Computed values

With B3PW91, we obtain for hexagonal SiGe3 (#187) a calculated energy gap of 1.22 eV. Calculations on rhombohedral InAlPAs (#160) with DFT (PBEsol) yield a lowest Γ-point phonon frequency excluding acoustic modes (imaginary reported as negative) of 59.91 1/cm. With DFT (PBE), we obtain for Na2MgCd (P63/mmc) (+3% uniaxial strain along [1-100]) a density of states within about 0.2 eV of the Fermi energy of 0.489 states/eV per atom, an E_strained − E_unstrained of 2.504 meV per atom and a uniaxial stress (+ tensile, − compressive) of 0.768 GPa. Calculations on high quartz (SiO2) (+2% biaxial strain parallel to (10-10)) with rigid-ion Morse (force field) yield an E_strained − E_unstrained of 7.282 meV per atom and an average in-plane stress (σ_xx + σ_yy)/2 (tensile > 0) of 4.176 GPa. Calculations on BiTlS3 (R3c) (at 0.5 GPa) with SCAN yield a calculated energy gap of 0.86 eV. Calculations on an ultrathin sheet of Zr2SSe3 with MACE-MPA-0 (machine-learned potential) yield an E_form of -1.27 eV atom⁻¹. Calculations on tetragonal YMoSi (#129) with DFT (PBE) yield a density of states within about 0.2 eV of the Fermi energy of 0.769 states/eV per atom. With GLLB-SC, we obtain for MgZnF4 (I41/amd) (at 2.5 GPa) a calculated energy gap of 8.10 eV. With DFT (PBEsol), we obtain for rhombohedral ZrSi3C4 (#160) an E_form of 0.64 eV atom⁻¹. With DFT (PBE), we obtain for hcp Li (#194) (+2% uniaxial deformation along [11-20]) (remark: without LO-TO splitting) a maximum zone-center phonon frequency (no LO-TO splitting) of 303 1/cm. Calculations on tetragonal CaPbTi2O6 (#123) with PET-MAD-S 1.6 (machine-learned potential) yield an average volume per atom of 11.8 A^3/atom. With DFT (PBE), we obtain for monoclinic MgCuO2 (#8) a density of states within about 0.4 eV of the Fermi energy of 0.596 states/eV per atom, a degree of spin polarisation around E_F of -48.24 % and a largest atomic spin magnetic moment of 0.545 μ_B.